crystal  space group  theory  shear modulus [GPa]  Young's modulus [GPa]
trigonal La<sub>9</sub>Co<sub>2</sub>Pb<sub>3</sub>  P-3m1  r2SCAN meta-GGA  21  53
1T-ZrS<sub>2</sub>  -  r2SCAN+rVV10  26  63
cubic Lu<sub>3</sub>SnC  Pm-3m  r2SCAN+rVV10  80  189
trigonal Ba<sub>3</sub>CeCr<sub>2</sub>O<sub>9</sub>  P-3m1  r2SCAN meta-GGA  86  218